| compound | symmetry | case | theory | remark | result | expt. |
|---|---|---|---|---|---|---|
| Fe$_5$Ga | No. 123 | fixed Fe$_5$Si cell | GGA-PBEsol | doubtful: it relaxed to a cell whose proportions differ from the given one's by over 8% | elastic tensor component C$_{13}$ 199.6 GPa; elastic tensor component C$_{33}$ 311.9 GPa; elastic tensor component C$_{44}$ 152.1 GPa; largest on-site spin moment 2.099 μB; Poisson's ratio (Voigt–Reuss–Hill average) 0.301 | - |
| vanadium carbide | No. 187 | - | HSE | - | elastic tensor component C$_{13}$ 148.6 GPa; elastic tensor component C$_{33}$ 802.8 GPa; elastic tensor component C$_{44}$ 137.5 GPa; largest on-site spin moment 0.767 μB; Poisson's ratio (Voigt–Reuss–Hill average) 0.254; v$_L$ (polycrystal) 9.736 km/s | VC (Fm-3m): Poisson's ratio 0.22 (298 K) |
| Fe$_7$Pb | No. 139 | - | r²SCAN | - | elastic tensor component C$_{13}$ 120.9 GPa; elastic tensor component C$_{33}$ 179.3 GPa; elastic tensor component C$_{44}$ 67.33 GPa; largest on-site spin moment 2.811 μB; Poisson's ratio (Voigt–Reuss–Hill average) 0.357; v$_L$ (polycrystal) 4.562 km/s | - |
| RbKNaSb | No. 164 | - | r²SCAN | - | elastic tensor component C$_{13}$ 6.74 GPa; elastic tensor component C$_{33}$ 24.94 GPa; elastic tensor component C$_{44}$ 7.86 GPa; Poisson's ratio (Voigt–Reuss–Hill average) 0.231; v$_L$ (polycrystal) 3.104 km/s; transverse sound velocity v$_t$ of the polycrystalline aggregate 1.836 km/s | - |
| MnCo$_2$Mg$_3$ | No. 123 | fixed MnCo$_2$Tl$_3$ cell | HSE | - | elastic tensor component C$_{13}$ 5.27 GPa; elastic tensor component C$_{33}$ 16.54 GPa; elastic tensor component C$_{44}$ 19.29 GPa; largest on-site spin moment 4.844 μB; Poisson's ratio (Voigt–Reuss–Hill average) 0.072; v$_L$ (polycrystal) 3.731 km/s | - |
| ZnTaNi$_2$ | No. 123 | - | r²SCAN | - | elastic tensor component C$_{13}$ 164.3 GPa; elastic tensor component C$_{33}$ 234.3 GPa; elastic tensor component C$_{44}$ 123.9 GPa; Poisson's ratio (Voigt–Reuss–Hill average) 0.331; v$_L$ (polycrystal) 4.955 km/s; transverse sound velocity v$_t$ of the polycrystalline aggregate 2.489 km/s | - |
| CaLa$_2$SiO$_6$ | No. 148 | - | r²SCAN | - | elastic tensor component C$_{13}$ 104.3 GPa; elastic tensor component C$_{33}$ 267.7 GPa; elastic tensor component C$_{44}$ 57.49 GPa; Poisson's ratio (Voigt–Reuss–Hill average) 0.325; v$_L$ (polycrystal) 6.391 km/s; transverse sound velocity v$_t$ of the polycrystalline aggregate 3.256 km/s | - |
| Cr2FePt9 | P4/mmm | - | r²SCAN | - | elastic tensor component C$_{13}$ 194.7 GPa; elastic tensor component C$_{33}$ 343.0 GPa; elastic tensor component C$_{44}$ 113.5 GPa; largest on-site spin moment 3.613 μB; Poisson's ratio (Voigt–Reuss–Hill average) 0.325; v$_L$ (polycrystal) 4.557 km/s | - |
| Sn$_2$PtS$_6$ | No. 164 | - | r2SCAN+D3(BJ) | - | elastic tensor component C$_{13}$ 15.98 GPa; elastic tensor component C$_{33}$ 28.74 GPa; elastic tensor component C$_{44}$ 11.55 GPa; Poisson's ratio (Voigt–Reuss–Hill average) 0.236 | - |
| Al3InS4F4 | P3m1 | - | HSE06+D3 | - | elastic tensor component C$_{13}$ 25.41 GPa; elastic tensor component C$_{33}$ 35.08 GPa; elastic tensor component C$_{44}$ 10.04 GPa; Poisson's ratio (Voigt–Reuss–Hill average) 0.309 | - |
| CaCr$_2$In$_4$ | No. 139 | - | GGA-PBEsol | not the ground state | elastic tensor component C$_{13}$ 25.90 GPa; elastic tensor component C$_{33}$ 121.8 GPa; elastic tensor component C$_{44}$ 22.53 GPa; largest on-site spin moment 3.397 μB; Poisson's ratio (Voigt–Reuss–Hill average) 0.280; v$_L$ (polycrystal) 3.817 km/s | - |
| AlPd2Cu | P4/mmm | - | GGA-PBEsol | - | elastic tensor component C$_{13}$ 153.7 GPa; elastic tensor component C$_{33}$ 229.2 GPa; elastic tensor component C$_{44}$ 107.0 GPa; Poisson's ratio (Voigt–Reuss–Hill average) 0.312; v$_L$ (polycrystal) 5.528 km/s; transverse sound velocity v$_t$ of the polycrystalline aggregate 2.892 km/s | - |
| Y$_2$MnZn$_4$Ga$_3$ | No. 115 | - | r²SCAN | - | elastic tensor component C$_{13}$ 62.10 GPa; elastic tensor component C$_{33}$ 140.3 GPa; elastic tensor component C$_{44}$ 55.02 GPa; largest on-site spin moment 4.044 μB; Poisson's ratio (Voigt–Reuss–Hill average) 0.257; v$_L$ (polycrystal) 4.848 km/s | - |
| GdPdSn | No. 189 | - | HSE | - | elastic tensor component C$_{13}$ 77.34 GPa; elastic tensor component C$_{33}$ 136.9 GPa; elastic tensor component C$_{44}$ 58.89 GPa; largest on-site spin moment 7.132 μB; Poisson's ratio (Voigt–Reuss–Hill average) 0.286; v$_L$ (polycrystal) 4.137 km/s | - |
| ZnAlSbSe | R3m | - | r²SCAN | - | elastic tensor component C$_{13}$ 30.88 GPa; elastic tensor component C$_{33}$ 114.8 GPa; elastic tensor component C$_{44}$ 27.21 GPa; Poisson's ratio (Voigt–Reuss–Hill average) 0.271; v$_L$ (polycrystal) 4.563 km/s; transverse sound velocity v$_t$ of the polycrystalline aggregate 2.556 km/s | - |
| Li$_2$CdSiTe$_4$ | No. 121 | - | PBEsol+D3(BJ) | - | elastic tensor component C$_{13}$ 30.77 GPa; elastic tensor component C$_{33}$ 44.46 GPa; elastic tensor component C$_{44}$ 12.32 GPa; Poisson's ratio (Voigt–Reuss–Hill average) 0.359; v$_L$ (polycrystal) 3.326 km/s; transverse sound velocity v$_t$ of the polycrystalline aggregate 1.559 km/s | - |